DFT results

formula, system, method, remark, ⁶⁹Ga isotropic hyperfine coupling [MHz], axial hyperfine coupling constant b of ⁶⁹Ga (with A∥ = a + 2b) [MHz]
hexagonal GaN, "Be–Mg defect pair (BeGa–MgGa), charge -1, spin 1/2, about C1 symmetry, nucleus: Ga with 4 N at 1.94 to 1.96 Å, 3.44 Å from the atom with the most spin", DD-PBE0 on HSE06 geometries, the isotropic part lacks core polarization, -17.9, 0.48